With r2SCAN, we obtain for tetragonal ZrRuTe (P4/nmm) (remark: the magnetic order is undecided) a net magnetic moment of 0.2 μB/atom.
With HSE06+D3, we obtain for orthorhombic MgSnS2 (Pnma) a net magnetic moment of 0.0 μB/atom.
Calculations on tetragonal KGaSe2 (I4/mcm) with HSE06 yield a net magnetic moment of 0.0 μB/atom.
With r2SCAN, we obtain for tetragonal CdBeS2 (I-42d) a net magnetic moment of 0.0 μB/atom.